Computed values

CsPb2I5 (I4/mcm) was studied in r2SCAN+rVV10 (on a learned potential's structures, which DFT didn't relax again where its forces were small, with any size correction from that potential's own relaxations), where its migration barrier for I by vacancies along the easiest path equals 0.407 eV.